First-principles data

We ran DFT (PBE) on BiSbO₃ [F-43m] and found that its magnetic moment is 0.00 μ_B/atom.

We ran DFT (PBE) on SrCa(O2)3 [Pm-3] and found that its magnetic moment is 0.25 μ_B/atom.

When LiTlO [R-3m] is calculated with r2SCAN+rVV10, the magnetic moment is 0.00 μ_B/atom.

When Sc₂V₃Si₄ [P2₁/c] is calculated with DFT (PBE), the magnetic moment is 0.00 μ_B/atom.